First-principles data

isolated Ni adatom on a freestanding 2H-phase WS₂ monolayer biaxially stretched by 2% | HSE06 (remark: a hybrid suits the metal reservoir poorly; not checked against measurements) | E_form (neutral, fcc Ni reference): 1.64 eV
α-cristobalite SiO2(101) with 4.9 single silanols per nm², band of the antisymmetric deformation of CH3 bonded to C (4 modes per cell) at the reacting site after the step O-H* + Hf(MeCp)2Me(OMe) → O-Hf(MeCp)2Me* + MeOH, 1.6 nm² cell | r²SCAN+rVV10 (remark: such values missed their lab check in r2SCAN+rVV10; the product may have lower forms) | harmonic wave number of the lowest-energy mode in the band: 1469 cm-1 | ν̃_harm of the band's highest-wavenumber component: 1503 cm-1